First-principles data

| Formula | Symmetry | System | Method | Remark | Result |
|---|---|---|---|---|---|
| GeTeS4 | C2 | - | r²SCAN+rVV10 | - | volume per atom 25.6 Å³/atom |
| BiSb$_{2}$Se$_{5}$ | #13 | - | r²SCAN+rVV10 | - | formation energy per atom -0.29 eV atom⁻¹ |
| Cs$_{2}$(O$_{3}$)$_{2}$(O$_{2}$)Cl$_{2}$ | #65 | - | r²SCAN | the magnetic order is undecided | maximum local magnetic moment 0.57 μB; volume magnetization μ$_{0M}$ 0.08 T; energetic preference for ferromagnetism over the lowest-lying alternative ordering 0.0 meV per magnetic atom |
| FeRu$_{3}$Os$_{2}$Al$_{4}$ | #123 | - | r²SCAN | - | maximum local magnetic moment 2.81 μB; volume magnetization μ$_{0M}$ 0.00 T; modulus of the electron spin polarization P(E$_{F}$) 0.00 %; energetic preference for ferromagnetism over the lowest-lying alternative ordering -88 meV per magnetic atom |
| AgInCr$_{4}$Se$_{8}$ | #216 | (311) surface plane | r²SCAN | - | surface energy σ 0.60 J/m^2 |
| Co$_{2}$F$_{7}$ | #15 | - | r²SCAN+U | the magnetic order is undecided | maximum local magnetic moment 3.22 μB; volume magnetization μ$_{0M}$ 0.11 T; energetic preference for ferromagnetism over the lowest-lying alternative ordering -35.4 meV per magnetic atom |
| Sc$_{3}$Zr$_{2}$Co$_{4}$Pd$_{6}$Al$_{5}$ | #119 | double counting: fixed, bands: r2scan, kelvin: 600 | r²SCAN+DMFT at 600 K with a fixed double counting | - | magnetic-ion share of the DMFT DOS at the gap edge where that share is smaller (0 if gapless or if a wide band sets the gap) 0.00 % |
| BaCuFeF$_{6}$ | #19 | - | r²SCAN+U | - | ρ 4.70 g/cm³; energy above the convex hull of competing phases 63 meV/atom |
| CaPd3 | P63/mmc | - | r²SCAN | - | ρ 8.62 g/cm³; energy above the convex hull of competing phases 89 meV/atom; atomisation energy per atom 4.08 eV atom⁻¹; density of states at the Fermi level 0.85 per eV per atom |
| orthorhombic GdZrO4 | Pbam | - | r²SCAN | - | formation energy per atom -3.44 eV atom⁻¹ |
| Al2AsP | P-4m2 | - | the RPA on formation and cohesion (on r²SCAN's orbitals) | - | cohesive energy in the random-phase approximation 3.88 eV atom⁻¹ |
| ZnGaAsO | #29 | spin-paired calculation | r²SCAN+rVV10 | - | formation energy per atom -0.94 eV atom⁻¹ |